Computed values

V_N in an a-HfO<sub>2</sub> stack with TiN(001) electrodes on both sides and 5.2 excess O/nm², interface 1, first electrode layer from the oxide, 1 hafnium and 5 titanium neighbours, N = 8.6×10¹³ cm⁻²
functional: r2SCAN
remark: one site in one model; the defect moves or rebonds away from this site; not checked against measurements
ΔE<sub>f</sub> at the gate-electrode Fermi level, N<sub>2</sub> molecules as reference: 1.36 eV